First-principles data

crystal; theory; result
HCN_ads on rhodium (111); rev-vdW-DF2; "shortest bond from adsorbate C to surface Rh 2.02 Å; shortest bond from adsorbate N to surface Rh 1.99 Å; C-H bond length within the adsorbate 1.10 Å; C-N bond length within the adsorbate 1.31 Å"
CN adsorbed on Al/Rh-terminated RhAl(110); rev-vdW-DF2; "shortest bond from adsorbate C to surface Rh 1.96 Å; shortest bond from adsorbate C to surface Al 2.25 Å; shortest bond from adsorbate N to surface Al 2.17 Å; C-N bond length within the adsorbate 1.21 Å"